Simulation summary

r²SCAN predicts that CoGa₄Rh₂Y (R3̄m) has a magnetic moment of 0.00 Bohr magnetons per atom.
r²SCAN gives F₅PbPd (C2/c) a spacing between the uppermost valence band and the next one of like spin of 0.45 eV.